Y substituting for C (Y_C) in 4H-SiC (4H polytype, quasi-cubic (k) C site, charge +3, Y relaxed off the site, like an interstitial beside a vacancy, no free-carrier scattering, 1e20 defects/cm³) was studied in r2SCAN + T-matrix and Boltzmann transport (remark: this method missed its lab check on dopants that give free carriers; the defect's scattering is probably a little low), where its mode-averaged phonon-defect scattering rate at 2 THz with only the interatomic force constants (IFCs) perturbed equals 0.48 ns⁻¹, its mode-averaged phonon-defect scattering rate at 3 THz with only the interatomic force constants (IFCs) perturbed equals 2.8 ns⁻¹, its mode-averaged phonon-defect scattering rate at 4 THz with only the interatomic force constants (IFCs) perturbed equals 11 ns⁻¹, its mode-averaged phonon-defect scattering rate at 6 THz with only the interatomic force constants (IFCs) perturbed equals 180 ns⁻¹, its mode-averaged phonon-defect scattering rate at 8 THz with only the interatomic force constants (IFCs) perturbed equals 260 ns⁻¹ and its mode-averaged phonon-defect scattering rate at 12 THz with only the interatomic force constants (IFCs) perturbed equals 250 ns⁻¹.